DFT results

[PET-OMat-S (machine-learned potential)] Ga2 Lu3 Mg3 Ni1 (space group P-62m, #189): C44 = 59.62 GPa, polycrystalline Poisson's ratio ν (Hill average) = 0.280, v_L (polycrystal) = 3.922 km/s, aggregate shear-wave velocity V_S = 2.168 km/s, Debye temperature from elastic constants = 261.5 K